Calculated properties

r2SCAN+D3(BJ) predicts that a neutral V<sub>Te</sub> center (site 1 of 2) in Cd<sub>5</sub>Zn<sub>3</sub>S<sub>6</sub>Te<sub>2</sub> (R3m, #160) (48-atom supercell) (remark: doubtful) has a net spin moment of the cell of 0.201 μB and a largest spin moment on one atom of 0.050 μB.
hybrid DFT (HSE06) predicts that Au substituting for Mg in antifluorite Mg2Ge (Fm-3m) (1 in 16) (remark: doubtful) has a net spin moment of the cell of 0.250 μB and a largest spin moment on one atom of 0.023 μB.
DFT-PBEsol gives a neutral Al<sub>Sb</sub> center in InAlAsSb (P3m1, #156) (36-atom supercell) (remark: doubtful) a net spin moment of the cell of 0.389 μB and a largest spin moment on one atom of 0.062 μB.
hybrid DFT (HSE06) predicts that a Fe<sub>Ir</sub> center in LiSr<sub>3</sub>IrO<sub>6</sub> (R-3c, #167) (on 1 of 4 sublattice sites) (remark: doubtful) has a net spin moment of the cell of 5 μB and a largest spin moment on one atom of 2.913 μB.
DFT-PBEsol gives a neutral V<sub>Co</sub> center in Y<sub>2</sub>Co<sub>2</sub>Zn (P4/mbm, #127) (30-atom supercell) (remark: doubtful) a net spin moment of the cell of 0.790 μB.
DFT-PBEsol gives a neutral V<sub>P</sub> center in K<sub>2</sub>CuP (Cmcm, #63) (32-atom supercell) (remark: doubtful: the moment doesn't fit the electron count, so bands are partly filled on this k-mesh) a net spin moment of the cell of 0.614 μB and a largest spin moment on one atom of 0.024 μB.
DFT-PBEsol predicts that a Fe<sub>Mo</sub> center in scheelite-type BaMoO<sub>4</sub> (I4<sub>1</sub>/a, #88) (on 1 of 4 sublattice sites) has a net spin moment of the cell of 2 μB and a largest spin moment on one atom of 1.230 μB.
MS0 predicts that a neutral V vacancy in SrHfV2O8 (P-1) (36-atom cell) has a net spin moment of the cell of 1 μB and a largest spin moment on one atom of 0.361 μB.
PBEsol+D3(BJ) predicts that a Ga<sub>Zn</sub> center in ZnBr<sub>2</sub> (I-42d, #122) (on 1 of 10 sublattice sites) has a net spin moment of the cell of 1 μB and a largest spin moment on one atom of 0.321 μB.
optPBE-vdW gives a neutral Li<sub>i</sub> center in CsSnF<sub>2</sub>Br (Cm, #8) (35-atom supercell) a net spin moment of the cell of 1 μB and a largest spin moment on one atom of 0.331 μB.
r2SCAN+SOC predicts that a neutral Mg<sub>Hf</sub> center in Mg<sub>2</sub>HfO<sub>4</sub> (I4<sub>1</sub>/amd, #141) (28-atom supercell) has a net spin moment of the cell of 1.999 μB, a largest spin moment on one atom of 0.373 μB and a largest orbital moment on one atom, in size of 0.005 μB.
DFT-PBEsol gives a Zn<sub>Ta</sub> center in M-type LuTaO<sub>4</sub> (C2/c, #15) (on 1 of 4 sublattice sites) a net spin moment of the cell of 3 μB and a largest spin moment on one atom of 0.613 μB.
BEEF-vdW predicts that a Ni<sub>Hf</sub> center in cubic Hf<sub>3</sub>N<sub>4</sub> (on 1 of 12 sublattice sites) (remark: doubtful: the moment doesn't fit the electron count, so bands are partly filled on this k-mesh) has a net spin moment of the cell of 1.399 μB and a largest spin moment on one atom of 0.734 μB.
DFT (r2SCAN) predicts that an Ag<sub>Cu</sub> center in NaTl<sub>3</sub>Cu<sub>4</sub>Te<sub>2</sub>O<sub>12</sub> (C2/m, #12) (on 1 of 8 sublattice sites) (remark: not the ground state; doubtful: the cells may be in different spin or electronic states, so their differences needn't come from the stated change) has a net spin moment of the cell of 6 μB.
DFT-PBEsol predicts that a neutral N vacancy (site 4 of 6) in ScGa4AlN6 (P3m1) (36-atom cell) has a net spin moment of the cell of 1.001 μB and a largest spin moment on one atom of 0.161 μB.
DFT (r2SCAN) predicts that a Cu<sub>Ge</sub> center in scheelite ZrGeO<sub>4</sub> (on 1 of 4 sublattice sites) has a net spin moment of the cell of 1 μB and a largest spin moment on one atom of 0.423 μB.